Simulation summary

We ran r2SCAN+rVV10 on a vacuum-separated ZrO₂ (1̄11) slab containing 6 cation layers and constructed from the monoclinic structure (space group P21/c) (with 2 H2O taken up on each face, doped with 2 Gd for Zr and 1 O vacancy per 44 Å² cell, dopants in the middle layers) (remark: not checked against measurements) and found that its solution energy E_sol referenced to C-type Gd₂O₃ and monoclinic ZrO₂ is 0.669 eV per Gd.

We ran r2SCAN on r2SCAN+rVV10 geometries on an antipolar Pbca Hf₀.₅Zr₀.₅O₂ (001) slab in vacuum (6 cation layers) (indexed on a 10.0 × 5.2 × 5.1 Å cell, Hf and Zr in alternate planes, bare, doped with 2 Gd for Hf and 1 O vacancy per 53 Å² cell, dopants in the outermost cation layer) (remark: not checked against measurements; includes a lasting rearrangement of the host) and found that its solution energy E_sol referenced to C-type Gd₂O₃ and monoclinic HfO₂ is -0.405 eV per Gd and its vacuum-level step change ΔΔE_vac (doped minus undoped, dopant side minus opposite side) is -0.17 eV.